PBE gives monoclinic ordered PdSi0.5Ge0.5 (space group No. 14) (2 + 2 superlattice) a mass density of 8.218 g/cm3, a mean nearest-neighbour (NN) spacing of 2.481 angstrom, a unit-cell parameter a of 6.941 angstrom, a lattice constant b of 6.337 angstrom, a cell parameter along the c axis of 5.763 angstrom and a conventional unit cell angle β of 90.06 deg.